[optPBE-vdW] TiNb2AlC2 (space group P63/mmc): density of states N(E) averaged over approximately EF ± 0.4 eV = 0.321 states/eV per atom